First-principles data

## corundum (Al2O3), C–Y defect pair (C(O)–Y(Al)), charge +1, spin 1/2, about C1 symmetry, nucleus: Al with 6 O at 1.84 to 1.97 Å, 2.88 Å from the atom with the most spin
DD-PBE0 on HSE06 geometries results
remark: a lower, rearranged state exists
aluminum-27 nuclear quadrupole coupling eQV_zz/h: 4.40 MHz
spin density integrated over the atom's Voronoi cell: 0.006 electrons

## wurtzite AlN in P63mc, Sc on Al's site next to Y on Al's site, charge -1, spin 1/2, about C1 symmetry, nucleus: Al with 4 N at 1.83 to 1.91 Å, 3.13 Å from the atom with the most spin
hybrid DFT (HSE06) results
aluminum-27 nuclear quadrupole coupling eQV_zz/h: 3.76 MHz
quadrupolar asymmetry parameter η_Q: 0.66
spin density integrated over the atom's Voronoi cell: 0.006 electrons
N_s↑ − N_s↓ in the atom's PAW sphere: 0.002 electrons
local p-channel spin population (PAW-sphere projection): 0.002 electrons
d-orbital spin population in the atom's PAW sphere: 0.001 electrons